Computed values

crystal & case & functional & remark & result \\
\hline
bare C54-TiSi2(001) & tetrakis(dimethylamido)hafnium adsorbed on a full inhibitor layer of butanethiol (bound by BuSH → C4H9S* + H*; 5.1 per nm²), 1.57 nm² cell & transition-state theory on optB88-vdW//r2SCAN+rVV10 & not checked against measurements; the slab has a lower form; with estimated vibrations & log10 of the rate constant for non-dissociative desorption in s⁻¹ at 150 °C 11.1; log10 of the rate constant for non-dissociative desorption in s⁻¹ at 250 °C 12.7 \\
clean (110) surface of tungsten & tetrakis(dimethylamido)hafnium adsorbed on a full inhibitor layer of butanal (bound by butanal → C4H7O* + ½ H2; 4.0 per nm²), surface cell area 1.48 nm² & transition-state theory on optB88-vdW//r2SCAN+rVV10 & not checked against measurements; with estimated vibrations & log10 of the rate constant for non-dissociative desorption in s⁻¹ at 150 °C 9.6; log10 of the rate constant for non-dissociative desorption in s⁻¹ at 250 °C 11.4; log10 of the rate constant for non-dissociative desorption in s⁻¹ at 350 °C 12.7 \\
amorphous SiO2 with 4.1 OH/nm² & bis(2,4-dimethylpentadienyl)ruthenium adsorbed on a full inhibitor layer of acetic acid (bound by AcOH + OH* → C2H3O2* + H2O; 3.4 per nm²), surface cell area 1.45 nm² & transition-state theory on rev-vdW-DF2//r2SCAN+rVV10 & not checked against measurements; one patch of a glass that a learned potential made; the slab has a lower form; with estimated vibrations & log10 of the rate constant for non-dissociative desorption in s⁻¹ at 150 °C 12.2 \\
Si(100)-2×1:H, with a single H on every dimer atom & tetrakis(dimethylamido)hafnium adsorbed on a full inhibitor layer of butylphosphonic acid (bound by BuPO3H2 + H* → PC4H10O3* + H2; 5.1 per nm²), less one molecule per cell,, surface cell area 1.18 nm² & transition-state theory on r2SCAN+rVV10 & not checked against measurements; with estimated vibrations & log10 of the rate constant for non-dissociative desorption in s⁻¹ at 150 °C 12.4 \\